## thermal ALD of Rh on Rh(100) from Rh(acac)(cod), then H2O, doses: 10 Pa for 2 s then 100 Pa for 10 s, with 5 s purges, acac: acetylacetonate, cod: 1,5-cyclooctadiene
a mean-field microkinetic model on rev-vdW-DF2 (worse than guessing on published processes) results
remark: this model missed its lab check; the model has no sink for the precursor's carbon, so any that stays limits growth; saturation is unsure, as dense layers rebuild the surface; no growth of Rh; that may be false, as this functional puts deposition too far uphill
net Rh gain per ALD cycle at a substrate temperature of 200 °C: 0.010 atoms/nm²